Computed values

Task: estimate the DFT (PBEsol) result for WSi2 (C11b), (112)[1-10] symmetric tilt GB, Ta on Si site (solute concentration at the boundary of 1 atom/0.82 nm²) (remark: not checked against measurements; the solute relaxes over 1 Å off that site).
Answer: ΔE_seg for the lowest-energy segregation site, bulk WSi2 substitutional reference (negative = attractive) -2.44 eV

Q: What does spin-polarized r²SCAN+rVV10 on geometries relaxed without spin give for a wurtzite Al0.67Sc0.33N(0001) film sandwiched between two Mo(110) electrodes under short-circuit boundary conditions (8 cation planes thick, ordered alloy with zigzag chains of the rarer cation, bcc Mo strained to fit the film, single domain, with Ti in place of the metal of the electrode's first plane at its top interface, polarized toward the top interface) (remark: the same calculation in HSE06 missed its lab check; an interface reacted)?
A: The electron injection barrier at the electrode from which the polarization points away is 1.06 eV, the n-type Schottky barrier with polarisation pointing towards the interface is 0.85 eV, the hole SBH at the interface on the tail side of the polarization vector is 2.24 eV and the hole Schottky barrier height with polarization pointing toward the interface is 2.45 eV.

Task: estimate the DD-PBE0 on HSE06 geometries result for a Si–vacancy defect pair (Si_As–V_As) in zinc-blende AsGa (charge +1, spin 1/2, about Cs symmetry, nucleus: Si with 4 Ga at 2.35 to 2.42 Å, part of the defect, 6.15 Å from the atom with the most spin) (remark: this charge is never the stable one).
Answer: integrated spin magnetization in the atom's Voronoi volume 0.002 electrons

Q: What does harmonic transition-state theory on RPBE//rev-vdW-DF2 give for the reaction Ti(CH3)Cl3* → TiCl3* + CH3* on Al-terminated γ-TiAl(110) precovered with 6.6 C2H5 per nm² (1.37 nm² of surface per periodic cell) (remark: the surface itself rearranges; an adsorbed state may be short-lived; the barrier may be far too high, as the path may not begin at the reactant's lowest pose; the layer rearranges into a higher form than its reference, and a lower one may exist; may include a further rebuilding of the surface; may be too fast, as any rise to the separated fragments isn't counted; the reactant is unbound in this method, so this means little)?
A: The decadic logarithm of the forward rate coefficient in s⁻¹ at 200 °C is -43.8, the decadic logarithm of the forward rate coefficient in s⁻¹ at 300 °C is -34.5 and the decadic logarithm of the forward rate coefficient in s⁻¹ at 400 °C is -28.0.

Task: estimate the HSE06 on r²SCAN geometries result for an In atom (bonded to 6 O; 3.73 Å from the defect) at an O vacancy (charge 0; the missing O was bonded to 1 In and 2 Ga; nearest metals In at 1.8 Å, Ga at 1.8 Å, Ga at 2.7 Å, Ga at 3.0 Å and In at 3.6 Å) in amorphous indium gallium oxide with an atomic In:Ga ratio of 2:1 (remark: such values missed their lab check, which had only other elements; a learned potential made the glass; the structure isn't a minimum in HSE06; it may ionize in a larger cell).
Answer: ¹¹⁵In NMR quadrupolar coupling parameter C_Q -129 MHz

Q: What does harmonic transition-state theory on r²SCAN+rVV10//rev-vdW-DF2 give for the ligand-dissociation step Ru(cyclo[C(CHCH3)CHCHCHCHCH])(CH2CHCHCH2)* ⟶ Ru(CH2CHCHCH2)* + cyclo[C(CHCH3)CHCHCHCHCH]* at the Ru(0001) surface (remark: the same calculation in rev-vdW-DF2 missed its lab check on barriers; an adsorbate's ring lies on the surface, and has nearly left its metal; the saddle has no imaginary mode on a rigid slab; the barrier may be too low, as DFT didn't follow the whole path)?
A: The decadic logarithm of the forward rate coefficient in s⁻¹ at 200 °C is 8.2, the decadic logarithm of the forward rate coefficient in s⁻¹ at 300 °C is 9.0 and the decadic logarithm of the forward rate coefficient in s⁻¹ at 400 °C is 9.7.

Task: estimate the r²SCAN+rVV10 result for the band of the Zr-O stretch of OH bonded to Zr (mixed with the motion of the slab's own bonds; one mode per cell) at the reacting site after the step Zr-O-H* + HfCl4 → Zr-O-HfCl3* + HCl (earlier: ZrCl4 binds at O-H and loses Cl as HCl, then H2O replaces the grafted group's Cl with OH, releasing HCl (three times)) on α-cristobalite SiO2(101) with 4.9 single silanols per nm² (1.6 nm² cell) (remark: the product may have lower forms; less sure, as it couples to atoms that were held).
Answer: contribution of the assigned motion to the band 49 %

Q: What does DD-PBE0 on HSE06 geometries give for interstitial Rh in monoclinic HfO2 (P21/c) (charge +2, spin 1/2, about Ci symmetry, nucleus: Hf with 7 O at 2.02 to 2.29 Å, 4.72 Å from the atom with the most spin, mean of 2 alike)?
A: The integrated spin magnetization in the atom's Voronoi volume is 0.005 electrons.